First-principles data

We ran r²SCAN on monoclinic K$_{3}$Cu$_{8}$S$_{6}$ (space group C2/m) and found that its net magnetic moment is 0.00 μB per atom. We ran HSE06 on trigonal BiGaTeO$_{6}$ (space group P312) and found that its net magnetic moment is 0.00 μB per atom. We ran r2SCAN+rVV10 on AgCuHgI4 (space group I-4) and found that its net magnetic moment is 0.00 μB per atom. When Mn5FeC3 (space group P21) is calculated with r²SCAN, the net magnetic moment is 1.70 μB per atom. When tetragonal Ba$_{2}$LaReO$_{6}$ (space group I4/m) is calculated with r²SCAN, the net magnetic moment is 0.00 μB per atom. We ran r2SCAN+rVV10 on tetragonal CuGaI$_{2}$ (space group I4/mcm) and found that its net magnetic moment is 0.00 μB per atom. When HgCdO2 (space group C2/m) is calculated with HSE06+D3, the net magnetic moment is 0.00 μB per atom. When Pt2SnSi2 (space group P63/mmc) is calculated with r²SCAN, the net magnetic moment is 0.00 μB per atom. We ran PBE on Nb2Ni2RuSi4 (space group Cmce) and found that its net magnetic moment is 0.00 μB per atom. We ran r2SCAN+U+rVV10 on trigonal Tl$_{3}$Fe$_{2}$Cl$_{9}$ (space group P$\bar{3}$m1) and found that its net magnetic moment is 0.00 μB per atom. We ran r²SCAN on orthorhombic KB$_{3}$H$_{8}$ (space group Cmcm) and found that its net magnetic moment is 0.00 μB per atom. We ran r2SCAN+rVV10 on tetragonal K$_{4}$Os$_{2}$TaNbO$_{12}$ (space group I4$_{1}$/amd) and found that its net magnetic moment is 0.00 μB per atom. We ran r²SCAN on orthorhombic IrBeGe (space group Pnma) and found that its net magnetic moment is 0.00 μB per atom. When orthorhombic PbO (space group Cmce) is calculated with r2SCAN+rVV10, the net magnetic moment is 0.00 μB per atom. When cubic Cs$_{2}$KP (space group F$\bar{4}$3m) is calculated with r2SCAN+rVV10, the net magnetic moment is 0.00 μB per atom. We ran r2SCAN+D4 on Ta2NbBr7 (space group I4/mmm) and found that its net magnetic moment is 0.00 μB per atom.